* aluminum at the coincidence-lattice interface of copper (111) with the oxygen-terminated (0001) face of α-phase Al2O3, lowest-energy interstitial position, area per solute 0.72 nm², commensurate at 13:4 surface cells, twist angle of 13.9°, in-plane strains of -4.2% and -4.2% in Al2O3: r2SCAN meta-GGA (remark: not checked against measurements; an idealized interface, with no sites tried inside the Al2O3; it has slipped into the other material's first layer; the host has moments that may be an artifact; the boundary rebuilt around the solute) impurity segregation energy with respect to the substitutional position in bulk Cu (negative = attractive) -5.30 eV
* hydroxylated (101) face of α-cristobalite SiO2 with 4.9 OH nm⁻² present as single silanols, gain peak (mostly the bend of OH bonded to Hf and Si) in the infrared difference spectrum (after less before, reacting groups only, field normal to the surface, 20 cm-1 line width) of the step O-Hf(C5H5)(OH)2* + H2O → O-Hf(OH)3* + CpH (earlier: HfCp(NMe2)3 binds at O-H and loses NMe2 as HNMe2, then H2O replaces the grafted group's NMe2 with OH, releasing HNMe2 (twice)), cell area 1.6 nm²: r²SCAN+rVV10 (remark: not checked against measurements; the product may have lower forms) IR intensity gained per cell (single-line equivalent at equal height) 250 km/mol
* a-In-Ga-O (cation ratio In:Ga = 1:5), Ga atom (bonded to 4 O; 3.28 Å from the defect) at interstitial H (charge +1; as a hydroxyl; nearest metals Ga at 2.2 Å, Ga at 2.5 Å, In at 2.6 Å, Ga at 2.8 Å and Ga at 3.0 Å): r2SCAN meta-GGA (remark: not checked against measurements; a learned potential made the glass; without the cell's charged background, about 0.2 eV higher per unit of positive charge; with the core hole its sign may differ) initial-state Ga 1s core-level binding energy shift relative to the Ga average in the defect-free film 0.50 eV, initial-state Ga 1s core-level binding energy shift relative to the same atom in the defect-free structure 0.11 eV
* 1L-HfS2 on polar 1L-CuBiP2S6, √3×√3 on 1×1, rotated 30°, polar layer strained to match, dipole switched from pointing away from HfS2 to pointing toward it: HSE06 on r²SCAN+rVV10 geometries (remark: not checked against measurements) VBO change (HfS2 edge minus polar-layer edge) -0.370 eV, change in ΔE_C (E_C of HfS2 minus E_C of the polar layer) -0.390 eV, variation of the average electric potential at the HfS2 atomic positions, measured from the corresponding polar-layer average 0.375 V
* cubic strontium fluoride (SrF2) [Fm-3m, cubic], cubic fluorite, shear plane (111), shear direction [11-2], all other σ_ij = 0: r2SCAN meta-GGA stored elastic energy under 21% shear deformation 83.4 meV per atom
* hydroxylated wurtzite ZnO(0001), with 5.6 bridging OH per nm², F atom (in ClF2; bonded to Cl; accepting an H bond from O) of reacted ClF3 (split into ClF2 (on O and Zn) and F (on Zn)), coverage 0.92 per nm²: r²SCAN ΔSCF on r²SCAN+rVV10 geometries (remark: not checked against measurements; the slab has an unscreened polarization field; other products may be lower; less sure, as electrons probably drifted into a level that the hole pulls down) core-level F 1s binding-energy shift relative to F bonded to Cl in gaseous ClF3, a mean over 3 such atoms -5.13 eV, fluorine 1s shift, final-state (screening) part, relative to F bonded to Cl in gaseous ClF3, averaged over 3 such atoms -2.23 eV
* SiC (4H polytype, (11-20) face, H-covered), neutral S atom on C's site, 1.07 nm² supercell: rev-vdW-DF2//r²SCAN+rVV10 (remark: r2SCAN+rVV10 missed its lab check; the dopant has lost some of that site's bonds) E_seg (layer 5 → top layer), negative if favourable -1.79 eV, segregation energy from the fifth atomic layer to the top atomic layer, with that site's H gone to the gas as ½ H2 (negative if favourable) -2.46 eV
* hafnium zirconium oxide (HfZrO4) [Pc, monoclinic], Ta_Hf–Y_Zr center, polar orthorhombic phase, Hf and Zr in alternate (001) planes, charge -1, spin 1/2, about C1 symmetry, nucleus: Y with 7 O at 2.19 to 2.37 Å, part of the defect, 3.71 Å from the atom with the most spin: HSE06 hybrid DFT (remark: hardly checked against measurements for such a metal; the isotropic part lacks core polarization) isotropic part of the ⁸⁹Y hyperfine tensor -0.07 MHz, anisotropic ⁸⁹Y hyperfine parameter b (A∥ = a + 2b) -0.09 MHz
* CHOH on Ru(10-15) precovered with C(CH2)3 (trimethylenemethane) at 2.2 per nm², 1.35 nm² cell, tmm: trimethylenemethane: RPBE//rev-vdW-DF2 (remark: the same calculation in rev-vdW-DF2 missed its lab check on clean surfaces; the layer rearranges into a lower form than its reference; the layer has a lower arrangement that the search missed; the search may have missed a lower arrangement of the layer) formation energy referenced to gas-phase CH4, H2O and H2 1.61 eV, coverage-induced change in adsorption energy from the clean surface (positive if weaker) 0.11 eV
* hydroxylated monoclinic HfO2 (-111) facet with 2.3 terminal OH and 2.3 μ-OH groups per nm², Cl atom (bonded to Ga) of intact adsorbed GaCl3, at a coverage of 0.76/nm²: PBEsol ΔSCF on r²SCAN+rVV10 geometries (remark: its lab check passed, but had no case like this) Cl 2p3/2 BE (vs. E_vac of the adsorbate-free surface, one-point calibration to experiment) 204.01 eV
* transition state 3 in the aqueous-phase Zr–O scission of the ZrO2 model cluster Zr(OH)3-OZr(OH)3 by H3PO4, 4 further explicit waters, etchant at 1 mol/L, a path on which the metal first binds the new group; at this point: Zr-O breaks: ωB97M-V/SMD//B3LYP-D4 WBI(Zr–O_leaving) 0.06, intrinsic atomic orbital (IAO) charge on the Zr center 1.80 e, net atomic charge of the leaving O from IAO population analysis -0.71 e
* amorphous Ga-Zn oxide (Ga:Zn = 2:1), O atom (bonded to 3 Ga; 3.53 Å from the defect) at interstitial H (charge +1; as a hydroxyl; nearest metals Zn at 2.3 Å, Ga at 2.4 Å, Ga at 2.9 Å, Zn at 3.0 Å and Ga at 3.1 Å): HSE06 on r²SCAN geometries (remark: such values missed their lab check; a learned potential made the glass; includes a lasting rearrangement of the glass) ¹⁷O C_Q 7.02 MHz
* the gas-phase dissociation ZrPh(OMe)3⁻ → ZrPh(OMe)2⁻ + OCH3: ωB97M-V//ωB97X-D3(BJ) (remark: not checked against measurements; a ground state's spin is unsure; the ion is at best metastable) dissociation energy (T = 0 K) 4.48 eV
* homogeneous gas reaction in which NbH3F2 and BH3 swap ligands to yield NbH4F and BH2F: r²SCAN-D4//ωB97X-D3(BJ) (remark: not checked against measurements) H(products) − H(reactants) at 298 K 87.9 kJ/mol
* a single Fe adatom on monolayer 1T-SnS2: rev-vdW-DF2 (remark: the same calculation in r2SCAN+rVV10 missed its lab check on barriers) adatom migration barrier for hopping in the most favourable direction 0.964 eV
* hydroxylated hexagonal La2O3(0001) (10.0 OH/nm²), Si atom (in C3H9Si; bonded to 3 C, and to O of the surface) of reacted SiMe3Cl (split into C3H9Si (on O) and Cl (on La)), at a coverage of 0.83/nm²: r²SCAN+rVV10 (remark: one of several forms of this termination; the surface is metastable, as it has a lower form; other products may be lower) interatomic distance between bonded Si and C atoms 1.88 Å, interatomic distance of the Si-O bond (adsorbate to substrate) 1.63 Å, vertical distance above the highest heavy atom of the adsorbate-free surface 1.5 Å